Computed values

Compound, Symmetry, Theory, Result
antiperovskite Mn4N, "Pm-3m, #221", hybrid DFT (HSE06), density of states within about 0.2 eV of the Fermi level 0.519 states/eV per atom; spin polarisation near the Fermi level -80.92 %; shear modulus (Hill average) 35.46 GPa; Young's modulus (Hill average) 96.52 GPa; elastic constant C11 146.9 GPa; elastic constant C12 100.2 GPa
Hf4Ti2SiGe3, Amm2, hybrid DFT (HSE06), density of states within about 0.2 eV of the Fermi level 0.546 states/eV per atom